DFT results

Task: estimate the r2SCAN meta-GGA result for Mg3VO2N2 (R-3m).
Answer: theoretical density 4.15 g/cm3, formation energy with respect to competing phases 19 meV/atom, atomization energy per atom 5.21 eV atom⁻¹ and density of states at the Fermi level 0.09 per eV per atom

Q: What does r2SCAN meta-GGA give for KSiAsTe (Pca2_1, #29)?
A: The theoretical density is 3.57 g/cm3, the formation energy with respect to competing phases is 88 meV/atom and the atomization energy per atom is 3.20 eV atom⁻¹.

Task: estimate the r2SCAN meta-GGA result for Ba2Ti2O5 (P4/mmm).
Answer: theoretical density 5.78 g/cm3, formation energy with respect to competing phases 49 meV/atom, atomization energy per atom 6.21 eV atom⁻¹ and density of states at the Fermi level 0.19 per eV per atom

Task: estimate the r2SCAN meta-GGA result for Ag2PdO3 (C2/m, #12).
Answer: theoretical density 7.85 g/cm3, formation energy with respect to competing phases 9 meV/atom and atomization energy per atom 3.38 eV atom⁻¹

Task: estimate the r2SCAN meta-GGA result for Lu2CrTh3O12 (Cmme).
Answer: theoretical density 8.67 g/cm3, formation energy with respect to competing phases 6 meV/atom and atomization energy per atom 7.13 eV atom⁻¹

Q: What does r2SCAN meta-GGA give for scandium zirconate (P-1, #2)?
A: The theoretical density is 4.81 g/cm3, the formation energy with respect to competing phases is 20 meV/atom and the atomization energy per atom is 7.32 eV atom⁻¹.

Q: What does r2SCAN meta-GGA give for ordered TaW0.5Mo1.5 (Amm2, #38)?
A: The theoretical density is 14.12 g/cm3, the formation energy with respect to competing phases is 6 meV/atom, the atomization energy per atom is 6.94 eV atom⁻¹ and the density of states at the Fermi level is 0.37 per eV per atom.

Q: What does r2SCAN meta-GGA give for Ti5CS4 (R-3m, #166)?
A: The theoretical density is 4.54 g/cm3, the formation energy with respect to competing phases is 15 meV/atom, the atomization energy per atom is 5.82 eV atom⁻¹ and the density of states at the Fermi level is 0.34 per eV per atom.

Q: What does r2SCAN meta-GGA give for CsSb2Se4 (C2/m)?
A: The theoretical density is 4.26 g/cm3, the formation energy with respect to competing phases is 101 meV/atom and the atomization energy per atom is 2.78 eV atom⁻¹.

Q: What does r2SCAN meta-GGA give for Cd2InSn (P4/mmm, #123)?
A: The theoretical density is 7.78 g/cm3, the formation energy with respect to competing phases is 91 meV/atom, the atomization energy per atom is 1.86 eV atom⁻¹ and the density of states at the Fermi level is 0.35 per eV per atom.

Task: estimate the r2SCAN+U result for stranskiite (CuZn2(AsO4)2).
Answer: theoretical density 5.03 g/cm3 and formation energy with respect to competing phases -16 meV/atom
In the lab, it shows a density of 5.23 g/cm³ (stranskiite).

Q: What does r2SCAN meta-GGA give for Ag2CdGeS4 (Pmn2_1, #31)?
A: The theoretical density is 4.78 g/cm3, the formation energy with respect to competing phases is -10 meV/atom and the atomization energy per atom is 3.26 eV atom⁻¹.
In experiments on it, the density is 4.8334 g/cm³ (orthorhombic, Pmn2_1, X-ray density).

Task: estimate the r2SCAN meta-GGA result for CaNb2O6 (Pbcn).
Answer: theoretical density 4.72 g/cm3, formation energy with respect to competing phases -34 meV/atom and atomization energy per atom 6.68 eV atom⁻¹
Experiment gives it a density of 4.79 g/cm³ (fersmite, natural mineral, about 6 wt% rare-earth oxides and 2 wt% TiO2).

Q: What does r2SCAN+rVV10 give for Bi4Te (P3m1, #156)?
A: The theoretical density is 9.13 g/cm3, the formation energy with respect to competing phases is 21 meV/atom, the atomization energy per atom is 2.59 eV atom⁻¹ and the density of states at the Fermi level is 0.059 per eV per atom.

Q: What does DFT (PBEsol) give for Ti2NbGeC (Cmcm, #63)?
A: The theoretical density is 6.57 g/cm3, the formation energy with respect to competing phases is -13 meV/atom and the density of states at the Fermi level is 0.44 per eV per atom.

Task: estimate the r2SCAN+rVV10 result for bismuth orthoarsenate (C2/c, #15).
Answer: theoretical density 8.59 g/cm3, formation energy with respect to competing phases 127 meV/atom and atomization energy per atom 4.21 eV atom⁻¹
As measured, BiAsO4 (monoclinic, P21/c) has a density of 7.14 g/cm³ (298 K).